Compound & Space group & Functional & Remark & Result & experiment \\
\hline
Hf2TiS3Se2Te & Cm & r²SCAN+D3(BJ) & - & volume 23.9 Å³/atom & - \\
MoAl & P4/mmm & DFT-HSE06 & - & volume 15.1 Å³/atom & - \\
CV$_{2}$ & P$\bar{3}$m1 & DFT-r2SCAN & - & lattice constant a 2.877 Å; lattice constant c 4.502 Å; density 5.861 g/cm³; mean distance to the nearest neighbour 2.017 Å & a = 2.906, c = 4.597 Å (Mo2C type, pseudohexagonal), density 5.75 g/cm³ (Mo2C type, x-ray) \\
AlGa3N4 & P-43m & DFT-HSE06 & - & calculated band gap 3.64 eV & Al0.25Ga0.75N (alloy, amorphous): optical gap 4.1 eV (film, from transmission cutoff near 300 nm, UV-visible transmission) \\
MgScNi & Cmcm & DFT-PBEsol & - & phonon-limited resistivity at 300 K 24.1 μΩ cm & - \\
Cd$_{2}$ZnSeTe$_{2}$ & P3m1 & DFT-PBEsol & - & lowest optical phonon at the zone centre (negative if imaginary) 26.64 cm⁻¹; mean lattice thermal conductivity at 300 K 4.604 W/(m K); lattice thermal conductivity across the c axis at 300 K 4.723 W/(m K); mean lattice thermal conductivity at 300 K with a single isotope of each element 4.671 W/(m K) & - \\
NbHfAl & Imma & r²SCAN+SOC & - & volume 18.9 Å³/atom & - \\
BaSrCa$_{2}$Sn$_{2}$ & Pmn2$_{1}$ & DFT-r2SCAN & - & hole mass (harmonic mean over directions) 0.418 m_e; highest zone-centre vibration of the computed cell 179.7 cm⁻¹; energy of mixing from BaCaSn and SrCaSn in the Pnma structure 3.967 meV/atom & - \\
Ca$_{3}$Al & Pm$\bar{3}$m & PET-OMat-S (machine-learned potential) & - & lowest optical phonon at the zone centre (negative if imaginary) 117.3 cm⁻¹ & - \\
Ru$_{2}$Ge & Fm$\bar{3}$m & DFT-r2SCAN & - & lowest optical phonon at the zone centre (negative if imaginary) 159.6 cm⁻¹ & - \\
CsKMg$_{2}$As$_{2}$ & P4mm & PET-OMat-S+D3(BJ) (machine-learned potential) & - & formation energy -0.67 eV/atom & - \\
B3 BeSe & - & DD-RSH-CAM & - & calculated smallest direct gap 5.814 eV & smallest direct gap 5.5 eV (zincblende, direct gap at zone centre) \\
SrMgZnAl$_{2}$ & I$\bar{4}$m2 & r²SCAN+D3(BJ) & - & density of states within about 0.2 eV of the Fermi level 0.417 states/eV per atom & - \\
RbNaHgF$_{6}$ & P312 & DFT (LDA) & doubtful: a missing or small moment may come from starting with too little spin, or none & formation energy -1.99 eV/atom & - \\
Ca$_{4}$AsSeSCl & I$\bar{4}$m2 & DFT (LDA) & - & transverse speed of sound in a polycrystal 3.318 km/s; elastic Debye temperature 380.4 K & - \\
Al$_{3}$B$_{2}$N$_{5}$ & R3m & PET-MAD-S 1.6 (machine-learned potential) & - & formation energy -1.18 eV/atom & - \\